Simulation summary

- VNbN2 (P-6m2): PBE (remark: doubtful) density of states within about 0.2 eV of the Fermi level 0.149 states/eV per atom
- ordered Sn0.125Ge0.875 (Pmm2): LDA energy of formation 0.03 eV per atom
- ordered ZnS0.4Se0.4Te0.2 (R3m), (10-10) plane strained biaxially by +1.6%: PBE (remark: doubtful: the gap is so narrow that the bands may be crossed or inverted) calculated smallest direct gap 0.036 eV
- HfWNbN3 (Imm2): PET-MAD-S 1.6 (machine-learned potential) lowest optical phonon at the zone centre (negative if imaginary) -94.98 cm⁻¹
- Li2SnWO6 (R3): PBEsol+U mean electron mass 0.74 electron masses
- MgPtAs2 (R3m): PET-OMat-S (machine-learned potential) volume 24.5 Å³ per atom
- Cs2AuLuI6 (P4/mmm): r2SCAN (remark: doubtful: the k-mesh, or the interpolation on it, may be too coarse) density of states within about 0.2 eV of the Fermi level 0.065 states/eV per atom
- CuVOTe (P4/nmm), (001) plane strained biaxially by +0.5%: MACE-MPA-0 (machine-learned potential) volume 17.1 Å³ per atom